First-principles data

With optB88-vdW, we obtain for orthorhombic Cr3Co5 (Cmmm, #65) a D(E) averaged from about 0.4 eV below to about 0.4 eV above EF of 1.590 states/eV per atom and a maximum spin magnetic moment on a single atom of 0.000 Bohr magnetons.